Computed values

Task: estimate the r²SCAN result for a two-dimensional (2D) nanosheet of Cu2MoBr6.
Answer: largest spin moment on one atom 2.042 μB

Q: What does HSE12 give for a (11-20) slab of double perovskite La2FeCoO6 [R-3] (film thickness 10.9 Å)?
A: The largest spin moment on one atom is 4.130 μB.